First-principles data

Q: What does HSE give for the Ga–Ga complex (Ga_{Zr}–Ga_{Zr}) in monoclinic zirconium oxide (space group P2_1/c) (charge -1, spin 1/2, about C1 symmetry, nucleus: Ga with 6 O at 1.93 to 2.07 Å, part of the defect, 1.98 Å from the atom with the most spin) (remark: this charge is never the stable one; the isotropic part lacks core polarization)?
A: The smallest-magnitude principal value of the ⁶⁹Ga hyperfine tensor is -71.0 MHz, the middle principal value of A(⁶⁹Ga) by magnitude is -72.3 MHz and the gallium-69 hyperfine parameter along the principal axis of strongest coupling is -73.9 MHz.

Q: What does GGA-PBEsol give for the band of the P-H stretch of PH bonded to Ga, In and P (one mode per cell) at the reacting site before the step PH3(g) + H* → PH2* + H2(g) (at a surface P atom; with one H on each dimer) on H-capped In0.5Ga0.5P(001)-(2×2) (1.3 nm² surface cell) (remark: not checked against measurements)?
A: The infrared intensity per cell for polarization perpendicular to the surface is 1.4 km/mol.

Q: What does r²SCAN give for an O atom (bonded to 1 In and 2 Ga; 3.70 Å from the defect) at an O vacancy (charge 0; the missing O was bonded to 3 In and 1 Ga; nearest metals In at 1.7 Å, Ga at 1.8 Å, In at 2.2 Å, In at 2.6 Å and Ga at 3.0 Å) in amorphous InGaO_x (In/Ga = 1/1) (remark: not checked against measurements; a learned potential made the glass; with the core hole its sign may differ)?
A: The O 1s binding energy shift without final-state effects, relative to the O average in the defect-free film is 0.01 eV and the initial-state ΔBE(O 1s) vs. the same atom without the defect is 0.01 eV.

Q: What does rev-vdW-DF2 give for the band of the bend of OH bonded to three Y (the lower in wavenumber of 2 such; 2 modes per cell) at the reacting site before the step O-H* + MoO2Cl2 → O-MoO2Cl* + HCl on hydroxylated bixbyite-phase Y2O3(111) with 3.1 × 10¹⁴ bridging OH per cm² (1.9 nm² surface cell) (remark: not checked against measurements)?
A: The infrared intensity per cell for polarization perpendicular to the surface is 2.1 km/mol.

Task: estimate the rev-vdW-DF2//r2SCAN+rVV10 result for CO2 on an initially clean (10-10) surface of GaN (coverage 1.01 × 10¹⁴ cm⁻², molecular state) (remark: not checked against measurements).
Answer: E_ads (negative for stable adsorption) -1.59 eV

Q: What does LC-ωPBE-D3(BJ)/SMD//B3LYP-D4 give for the aqueous cleavage of the Si-As bond of SiF3-AsH2 (a cluster model of arsenic-doped silicon) by water (associative pathway in pure water, 3 extra explicit H2O) (remark: this method missed its lab check)?
A: The Gibbs free energy of activation ΔG‡ at 25 °C for the greatest climb from the reactants or any previously reached minimum is 41.4 kJ mol⁻¹ and the log10 of the per-bond transition state theory rate in s⁻¹ at 25 °C in pure H2O is 5.5.

Task: estimate the harmonic transition-state theory on r2SCAN+rVV10//rev-vdW-DF2 result for CO* dissociation to C* and O* on Ir(111) at a precoverage of 3.9 CO nm⁻² (supercell area of 1.03 nm²) (remark: the same calculation in rev-vdW-DF2 missed its lab check on clean surfaces' barriers).
Answer: log10 of the forward rate constant in s⁻¹ at 200 °C -22.1, log10 of the forward rate constant in s⁻¹ at 300 °C -16.2, log10 of the forward rate constant in s⁻¹ at 400 °C -12.0, log10(k_rev/s⁻¹) at 300 °C, per site at unit coverages -5.7 and log10 of the unblocked reaction probability per gas-surface encounter at 300 °C (no blocking by the layer) -13.6

Q: What does r²SCAN give for a B-for-Nb substitution in ferroelectric LN (space group R3c)?
A: The distance between B and its nearest neighbor O in the +4 charge state is 1.38 Å, the B off-site displacement, q = +4 is 1.49 Å, the distance between B and its nearest neighbor O in the +3 charge state is 1.38 Å, the B off-site displacement, q = +3 is 1.49 Å, the distance between B and its nearest neighbor O in the -2 charge state is 1.40 Å and the B off-site displacement, q = -2 is 0.98 Å.